Simulation summary

Sr6HoSc(BO3)6 (space group R-3, rhombohedral), T/K = 600
functional: DFT-r2SCAN
median free path of the heat carriers: 7.2 nm
median group speed of heat-conducting phonon modes: 2.8 km/s
median relaxation time τ of the heat carriers: 1.8 ps

Ca4Al6O12Te (space group I-43m), at 600 K
functional: DFT-r2SCAN
frequency at which the normalised accumulated lattice thermal conductivity reaches 50%: 87 cm^-1
frequency at which the normalised accumulated lattice thermal conductivity reaches 90%: 465 cm^-1

Ag2BiScSe4 (space group P2/m, monoclinic), free holes
functional: r2SCAN+SOC
remark: The undoped crystal's own electrons and holes change the coefficient by 10 μV/K or more up to 10¹⁸ per cm³ at 600 K and up to 10¹⁹ at 900 K, and the second set's often at heavier doping and lower temperature too. Those values hang on the gap, and on giving electrons and holes the same relaxation time. r2SCAN usually makes a gap too narrow. HSE06 gives these bands a gap of 0.70 eV
thermoelectric power (TEP) at 900 K with doping of 1e+18 per cubic centimetre: 119 μV K⁻¹
thermoelectric power (TEP) at 900 K with doping of 1e+19 per cubic centimetre: 329 μV K⁻¹
thermoelectric power (TEP) at 900 K with doping of 1e+20 per cubic centimetre: 224 μV K⁻¹
thermoelectric power (TEP) at 900 K with doping of 1e+21 per cubic centimetre: 100 μV K⁻¹

Ba2LaSbO6 (space group Pn-3)
functional: DFT-r2SCAN
remark: has imaginary modes; without LO-TO splitting
highest Γ-point phonon frequency: 735 cm^-1

La2CrSbO7 (space group Imma, orthorhombic), T/K = 600
functional: r2SCAN+U
cubic anharmonic force as a percentage of the harmonic force at classical thermal displacements: 19
four-phonon scattering as a percentage of all scattering of heat-carrying phonons: 17
tunnelling contribution as a percentage of thermal conductivity: 27

KSnAs (space group P63mc)
functional: r2SCAN and r2SCAN+rVV10
highest polar longitudinal optical phonon frequency: 219 cm^-1

ZnGeAsP (space group I212121, orthorhombic)
functional: r2SCAN+SOC
remark: The undoped crystal's own electrons and holes change the coefficient by 10 μV/K or more up to 10¹⁸ per cm³ at 900 K, and the second set's often at heavier doping and lower temperature too. Those values hang on the gap, and on giving electrons and holes the same relaxation time. r2SCAN usually makes a gap too narrow. HSE06 gives these bands a gap of 1.60 eV
intrinsic carrier concentration at 600 K: 6.3e+14 cm⁻³
intrinsic carrier concentration at 900 K: 6.5e+16 cm⁻³

LaCoN3 (space group P-1, triclinic)
functional: DFT-r2SCAN
remark: without LO-TO splitting
highest Γ-point phonon frequency: 1809 cm^-1